The ligand transfer F* + SiHCl(CH3)2 → Cl* + SiHF(CH3)2, which hands Cl to a top In atom (originally bonded to 6 F) on InF3 surface with (01-12) orientation (1.17 nm² cell) was studied in r2SCAN+rVV10, where its d(Cl–In) of the new bond in the product equals 2.55 Å.